Crystal  Case  Functional  Remark  Result
transformation of H₂O₂ plus GeCl(OH)₃ into HCl plus Ge(OH)₃(OOH) under aqueous conditions  undissociated solutes at 1 mol L⁻¹ in pure water, no explicit solvent molecules  PBE0-D3(BJ)/SMD//B3LYP-D4  checked against only a few measurements  free energy of reaction ΔGr (T = 25 °C) 53.5 kJ mol⁻¹
(100) slab in vacuum with 8 cation layers cleaved from bulk rock-salt MgO (space group Fm-3m)  2×2 cell, with 1 × (O replaced by 2 Cl) on each face per 35 Å² cell  r2SCAN+rVV10  not checked against measurements  layer-averaged cation Bader charge (cation layer 1 from the surface, mean of top and bottom) 1.68 e; layer-averaged cation Bader charge (cation layer 2 from the surface, mean of top and bottom) 1.67 e; layer-averaged cation Bader charge (cation layer 3 from the surface, mean of top and bottom) 1.67 e; layer-averaged cation Bader charge (cation layer 4 from the surface, mean of top and bottom) 1.67 e
4H-silicon carbide  B atom occupying a Si lattice site neighboring interstitial C, 4H polytype, charge +1, Cs symmetry, atom: the defect's B, with 3 C as neighbours  DFT-r2SCAN  -  largest principal self-force constant with all other atoms frozen 46.2 eV/Å²; on-site IFC (intermediate axis, other atoms fixed) 27.4 eV/Å²; on-site force constant along the softest direction (all other atoms fixed) 12.9 eV/Å²
an extra N atom in amorphous Ta2N  in one cell, at the most stable site, with nearby atoms Ta 2.08, Ta 2.09, Ta 2.10, Ta 2.18, Ta 2.28 Å away, without zero-point energy  DFT-r2SCAN  not checked against measurements; a learned potential made the glass  solution energy per atom at the energetically most favourable site, relative to N₂(g) -2.32 eV
Sc-doped tetragonal (P42/nmc) ZrO₂ with Sc on 6.25% of cation sites and compensating vacancies on 1.56% of O sites  εxx = εyy = +1% referred to the polar phase's (111) plane, this phase's own lowest-energy orientation, one SQS realization, Zr₃₀Sc₂O₆₃  r2SCAN+rVV10  this method missed its lab check  mean static k value at fixed strain 48.4; strain-clamped static relative permittivity normal to the film, c axis at about 55° to the normal 35.0; minimum principal value of the static relative permittivity tensor at fixed strain 19.2; median principal value of the static relative permittivity tensor, constant strain 46.0; ε_max^S (static, largest principal value) 80.1
sinoite (disilicon dinitride oxide)  oxygen divacancy, lowest-energy configuration for each charge state  DFT-r2SCAN  not checked against measurements  relaxation volume of the defect with charge -1, electron chemical potential at the VBM -13.7 Å³; relaxation volume for q = -1, EF at the CBM -24.3 Å³
a-InGaZnO (In:Ga:Zn = 5:1:6)  O atom (bonded to 2 In and 1 Zn; to 2 In and 2 Zn without the defect; 2.21 Å from the defect) at an O vacancy holding two H (charge +2; as one H on metal and a hydroxyl; the missing O was bonded to 1 In, 1 Ga and 1 Zn; nearest metals Zn at 1.7 Å, Ga at 2.0 Å, In at 2.8 Å, Zn at 3.3 Å and Zn at 3.3 Å)  LAK on r2SCAN geometries  such values missed their lab check; a learned potential made the glass  ¹⁷O quadrupolar coupling constant C_Q 4.63 MHz
bare Cu(111)  reaction Ru(EtCp)2 → Ru(EtCp)* + EtCp* (Ru(EtCp)2 = bis(ethylcyclopentadienyl)ruthenium) at a full inhibitor layer of benzotriazole (bound by benzotriazole → C6H4N3* + ½ H2; 4.7 per nm²), 1.48 nm² cell, gas at 10 Pa  transition-state theory on r2SCAN+rVV10  not checked against measurements; a surface atom is drawn up, over an unknown barrier; from a constrained structure, not a true saddle; with estimated vibrations  Arrhenius parameter Ea for the rate constant from the adsorbed state at 250 °C 4.45 eV; log10 of the forward prefactor in s⁻¹ at 250 °C, with the adsorbed state as the initial state 13.9; log10 of the rate constant from the adsorbed state in s⁻¹ at 250 °C -29.0; log10 of the reaction probability at 250 °C -42.4
an O vacancy with added N near the interface of amorphous Al2O3 on amorphous In3GaZn2O8  0.6 Å into the amorphous In3GaZn2O8 from interface 2  DFT-HSE06  one site in one model; the glass itself may hold the carrier; includes a wider rearrangement of the stack; this method missed its lab check  Fermi level above the amorphous In₃GaZn₂O₈ VBM at which charge states +3 and +1 have equal formation energy 1.45 eV; Fermi level above the amorphous In₃GaZn₂O₈ VBM at which charge states +3 and 0 have equal formation energy 1.52 eV
gas-phase dissociation InMe2(NCO)⁺ → InMe(NCO) + CH3⁺  -  ωB97M-V//ωB97X-D3(BJ)  not checked against measurements  ΔE_diss(0 K) 3.45 eV
gaseous Au(NH3)⁻  singlet, in loosely held pieces, anion of: amminegold  ωB97X-D3(BJ)  -  zero-point vibrational energy (ZPVE) 0.965 eV; harmonic wavenumber of the lowest-frequency vibration 93 cm-1; harmonic wavenumber of the highest-frequency mode 3594 cm-1
clean Co(0001) single-crystal surface  ordered monolayer of the phosphonic acid C12H27O3P (R-PO(OH)2 → RPO3* + H2, R = dodecyl), packing density 3.17 molecules/nm², 1 per supercell  rev-vdW-DF2  not checked against measurements  SAM formation energy per molecule vs the unfunctionalized surface and gas-phase precursor (negative if exothermic) -2.09 eV; reaction energy per unit area relative to the uncoated surface and gas-phase molecules (negative = favorable) -6.6 eV/nm²; work function of the bare surface 5.23 eV